Calculated properties

the reaction Mo(C6H6)2* → Mo(C6H6)* + C6H6* on Mo(321) by harmonic transition-state theory on optB88-vdW//rev-vdW-DF2 (remark: the same calculation in rev-vdW-DF2 missed its lab check on barriers; close to its periodic image, so may depend on the cell's size; the barrier may be too low, as DFT didn't follow the whole path; DFT didn't follow the whole path; an earlier saddle may be higher) → log10 of the reaction probability per collision from the gas (300 °C) 0.0
F/Al(100) at a coverage of 0.8 atoms/nm², recoil ejection of Al from the surface, 0 K, 1.27 nm² cell, Al kicked outward along the normal, 8 Al-Al and 1 Al-F bonds to the surface, 1.16 Å below the topmost atom by RPBE on r2SCAN geometries (remark: the same calculation in r2SCAN missed its lab check on differences between elements' cohesive energies) → frozen-atom removal energy (to take neutral Al far away with every atom frozen) 3.75 eV
an α-In2Se3-type monolayer of In2SeTe2 (Te-In-Se-In-Te from the bottom), uniform polarization reversal at fixed lattice by r2SCAN+rVV10 (remark: not checked against measurements) → switching barrier 104.40 meV per 5-atom cell
hfac ligand transfer from SiH3OC(CF3)(CHC(CF3)(O))* to the Ir(111) surface to give SiH3*, hfac: hexafluoroacetylacetonate by optB88-vdW//rev-vdW-DF2 (remark: the same calculation in rev-vdW-DF2 missed its lab check; the path may rise further; it probably has a faster way to split; only an estimate, as no saddle converged; further bonds break past the saddle) → activation barrier from the adsorbed reactant 0.12 eV, energy of the transition state relative to the gas-phase reactant -0.20 eV